Calculated properties

Crystal	Symmetry	System	Functional	Remark	Result
corundum-type indium oxide	-	(0001) facet, 12.1 Å thin film	PBEsol	-	average distance from each atom to its closest neighbor 2.086 Å; film thickness t from the outermost nuclear positions 9.911 Å; shortest interatomic distance 1.988 Å
HfSTe	P3m1	sheet, 2 monolayers	PBE+D3(BJ)	-	average distance from each atom to its closest neighbor 2.653 Å; separation of the outermost nuclei along the surface normal 9.496 Å; average layer-to-layer distance 6.263 Å
HfZrCN	R3m	(11-20) surface, 4.9 Å film	PBEsol	-	average distance from each atom to its closest neighbor 2.181 Å; film thickness t from the outermost nuclear positions 3.294 Å; shortest interatomic distance 2.132 Å
Ni2Ge3	P-3m1	(10-10) surface, 10.5 Å film	PBE	-	average distance from each atom to its closest neighbor 2.383 Å; film thickness t from the outermost nuclear positions 9.270 Å; shortest interatomic distance 2.269 Å
FeCo2	P-3m1	(0001) surface, 6.2 Å film	PBE	-	average distance from each atom to its closest neighbor 2.495 Å; film thickness t from the outermost nuclear positions 4.057 Å; shortest interatomic distance 2.495 Å
γ-CuTi-type TiAg	-	(1 1 0) facet, 6.1 Å thin film	PBEsol	-	average distance from each atom to its closest neighbor 2.767 Å; film thickness t from the outermost nuclear positions 4.079 Å; shortest interatomic distance 2.710 Å
PtS	P42/mmc	(101) surface, 9.0 Å film	r²SCAN	-	average distance from each atom to its closest neighbor 2.272 Å; film thickness t from the outermost nuclear positions 7.465 Å; shortest interatomic distance 2.223 Å
hexagonal close-packed titanium	-	(0001) facet, 9.2 Å thin film	PBEsol	-	average distance from each atom to its closest neighbor 2.706 Å; film thickness t from the outermost nuclear positions 6.661 Å; shortest interatomic distance 2.706 Å
cinnabar (HgS)	P3221	(10-10) surface, 11.9 Å film	PBEsol	-	average distance from each atom to its closest neighbor 2.360 Å; film thickness t from the outermost nuclear positions 12.50 Å; shortest interatomic distance 2.339 Å
zinc sulfide	-	(110) film, roughly 10 Å in thickness, outermost S sites occupied by Te	PBEsol	-	average distance from each atom to its closest neighbor 2.324 Å; separation of the outermost nuclei along the surface normal 8.710 Å; nearest-neighbour distance from a substitution site to the rest of the slab 2.500 Å
indium(I) bromide	Cmcm	sheet, 2 monolayers	rev-vdW-DF2	-	average distance from each atom to its closest neighbor 3.027 Å; separation of the outermost nuclei along the surface normal 9.721 Å; average layer-to-layer distance 6.173 Å
Sn2SeTe	C2/m	(1 0 0) facet, 14.2 Å thin film	PBEsol	-	average distance from each atom to its closest neighbor 2.899 Å; film thickness t from the outermost nuclear positions 13.27 Å; shortest interatomic distance 2.783 Å
AgCuI2	P3m1	(11-20) facet, 10.8 Å thin film	PBEsol	-	average distance from each atom to its closest neighbor 2.587 Å; film thickness t from the outermost nuclear positions 9.430 Å; shortest interatomic distance 2.479 Å
InAlS3	P6_3/mmc	(10-10) facet, 10.2 Å thin film	LDA	-	average distance from each atom to its closest neighbor 2.376 Å; film thickness t from the outermost nuclear positions 9.261 Å; shortest interatomic distance 2.222 Å
TaRu2Al	P4/mmm	(110) surface, 8.7 Å film	PBEsol	-	average distance from each atom to its closest neighbor 2.591 Å; film thickness t from the outermost nuclear positions 6.731 Å; shortest interatomic distance 2.540 Å
magnesium germanium nitride	P3m1	(11-20) facet, 11.2 Å thin film	PBEsol	-	average distance from each atom to its closest neighbor 1.869 Å; film thickness t from the outermost nuclear positions 10.20 Å; shortest interatomic distance 1.748 Å
aluminum diboride	P6/mmm	(11-20) facet, 12.0 Å thin film	PBEsol	-	average distance from each atom to its closest neighbor 1.917 Å; film thickness t from the outermost nuclear positions 10.97 Å; shortest interatomic distance 1.659 Å
MnP-type nickel monosilicide	-	(0 0 1) facet, 5.5 Å thin film	PBEsol	-	average distance from each atom to its closest neighbor 2.227 Å; film thickness t from the outermost nuclear positions 3.910 Å; shortest interatomic distance 2.203 Å
HfSSe	P2_1/m	sheet, 2 monolayers	r²SCAN+D3(BJ)	-	average distance from each atom to its closest neighbor 2.573 Å; separation of the outermost nuclei along the surface normal 9.294 Å; average layer-to-layer distance 6.129 Å
IrCoGeSi	P2_1	(0 0 1) facet, 9.6 Å thin film	PBE	-	average distance from each atom to its closest neighbor 2.339 Å; film thickness t from the outermost nuclear positions 8.880 Å; shortest interatomic distance 2.245 Å
awaruite (FeNi3)	-	(1 1 1) facet, 8.1 Å thin film	PBEsol	-	average distance from each atom to its closest neighbor 2.416 Å; film thickness t from the outermost nuclear positions 5.978 Å; shortest interatomic distance 2.393 Å
face-centered cubic copper	-	(0 0 1) facet, 3.6 Å thin film	PBE	-	average distance from each atom to its closest neighbor 2.503 Å; film thickness t from the outermost nuclear positions 1.723 Å; shortest interatomic distance 2.503 Å
sodium yttrium sulfide	R-3m	(11-20) facet, 7.9 Å thin film	r²SCAN	-	average distance from each atom to its closest neighbor 2.662 Å; film thickness t from the outermost nuclear positions 6.051 Å; shortest interatomic distance 2.592 Å
MgZnO2	R-3m	(11-20) facet, 4.5 Å thin film	PBEsol	-	average distance from each atom to its closest neighbor 2.010 Å; film thickness t from the outermost nuclear positions 2.927 Å; shortest interatomic distance 1.996 Å
Pt2GeSi	Pmma	(1 0 0) facet, 5.0 Å thin film	PBE	-	average distance from each atom to its closest neighbor 2.459 Å; film thickness t from the outermost nuclear positions 2.607 Å; shortest interatomic distance 2.441 Å
HfFeSi	Pnma	(0 1 0) facet, 5.9 Å thin film	PBEsol	doubtful	average distance from each atom to its closest neighbor 2.371 Å; film thickness t from the outermost nuclear positions 4.157 Å; shortest interatomic distance 2.260 Å
ScInN2	P3m1	(11-20) facet, 3.5 Å thin film	PBEsol	-	average distance from each atom to its closest neighbor 2.019 Å; film thickness t from the outermost nuclear positions 2.090 Å; shortest interatomic distance 1.996 Å
RuNiSi4	R-3m	(11-20) facet, 3.9 Å thin film	PBEsol	-	average distance from each atom to its closest neighbor 2.325 Å; film thickness t from the outermost nuclear positions 2.142 Å; shortest interatomic distance 2.319 Å
CoNiSi4	R-3m	(11-20) facet, 5.7 Å thin film	PBE	-	average distance from each atom to its closest neighbor 2.313 Å; film thickness t from the outermost nuclear positions 3.868 Å; shortest interatomic distance 2.296 Å
wurtzite cadmium oxide	-	(10-10) facet, 9.4 Å thin film	PBEsol	-	average distance from each atom to its closest neighbor 2.122 Å; film thickness t from the outermost nuclear positions 7.404 Å; shortest interatomic distance 2.077 Å
hcp silver	-	(0001) facet, 9.5 Å thin film	r²SCAN	-	average distance from each atom to its closest neighbor 2.893 Å; film thickness t from the outermost nuclear positions 7.078 Å; shortest interatomic distance 2.888 Å
In2PAs	P3m1	(11-20) facet, 8.4 Å thin film	PBEsol	-	average distance from each atom to its closest neighbor 2.540 Å; film thickness t from the outermost nuclear positions 7.003 Å; shortest interatomic distance 2.494 Å